{"compound": "Ag-Cu-Al compound AgCuAl3", "space_group": "Cm, monoclinic", "system": "+0.8% strain applied along the [100] axis", "method": "SCAN", "density of states within about 0.2 eV of the Fermi level [states/eV per atom]": 0.311}
{"compound": "Co4SiGe3", "space_group": "Pm, monoclinic", "method": "PBEsol", "volume [Å³/atom]": 12.3}
{"compound": "BiSbS3", "space_group": "R3m", "method": "r2SCAN+D4", "formation energy [eV/atom]": -0.38}
{"compound": "Ga2NAs", "space_group": "P3m1, trigonal", "system": "(10-10)-plane biaxial strain: +1%", "method": "PBEsol", "volume [Å³/atom]": 17.2}